At the PBEsol level, Sr2GeReO6 (P-3m1) (remark: not the ground state) shows a cell volume per atom of 13.5 Å³/atom.